Task: estimate the PET-OMat-S (machine-learned potential) result for Pt₆GeSi₂ (P6̄).
Answer: elastic constant C44 63.36 GPa, Poisson's ratio (Hill average) 0.405, longitudinal speed of sound in a polycrystal 3.938 km/s, transverse speed of sound in a polycrystal 1.575 km/s and elastic Debye temperature 214.4 K

Task: estimate the PET-MAD-S 1.6 (machine-learned potential) result for Au₄Cd (R3̄m).
Answer: elastic constant C44 19.78 GPa, Poisson's ratio (Hill average) 0.437, longitudinal speed of sound in a polycrystal 2.792 km/s, transverse speed of sound in a polycrystal 0.933 km/s and elastic Debye temperature 120.1 K